Calculated properties

Calculations on CO<sub>2</sub> (P4<sub>2</sub>/mnm) (under an applied pressure of 2 GPa) with HISS yield a computed minimum direct band gap of 10.10 eV and an orientationally averaged effective hole mass (harmonic average) of 2.388 m_0.